Calculated properties

AM05 predicts that a neutral Ga vacancy (3-fold site) in RuGa3 in P42/mnm (32-atom cell, Ru-rich) (remark: doubtful: it includes the strain energy of another functional's geometry) has a defect formation enthalpy ΔHf of 2.44 eV.
PBE+rVV10L gives V_S× in Lu1 Na1 S1 Se1 in I4₁md (vs. pure elements, 32 atoms/cell) (remark: doubtful: it includes the strain energy of another functional's geometry) a defect formation enthalpy ΔHf of 4.62 eV.
LDA gives V_Ge× in C2 Ge1 Si2 Sn1 in P3m1 (vs. pure elements, 24 atoms/cell) (remark: doubtful: it includes the strain energy of another functional's geometry) a defect formation enthalpy ΔHf of 1.22 eV.
r2SCAN predicts that V_S× in Na2 S2 Zn1 in Ibam (vs. pure elements, 30 atoms/cell) (remark: doubtful: it includes the strain energy of another functional's geometry) has a defect formation enthalpy ΔHf of 3.47 eV.
PBEsol predicts that V_Cd× (site 6 of 6) in Cd6 Se5 Te1 in P1 (vs. pure elements, 24 atoms/cell) (remark: doubtful) has a defect formation enthalpy ΔHf of 3.01 eV.
MACE-MPA-0+D3(BJ) (machine-learned potential) gives V_Br× (site 2 of 3) in Br5 Cl3 Ta2 in Cm (vs. pure elements, 30 atoms/cell) a defect formation enthalpy ΔHf of 2.44 eV.
MACE-MPA-0+D3(BJ) (machine-learned potential) predicts that V_Bi× (site 2 of 6) in Bi3 Se1 Te2 in P3m1 (vs. pure elements, 36 atoms/cell) has a defect formation enthalpy ΔHf of 1.27 eV.
PBE+D3(BJ) predicts that V_S× (site 3 of 4) in Mo1 S2 Se2 W1 in P1 (vs. pure elements, 24 atoms/cell) (remark: doubtful: it relaxed to a cell whose proportions differ from the given one's by over 8%) has a defect formation enthalpy ΔHf of 3.58 eV.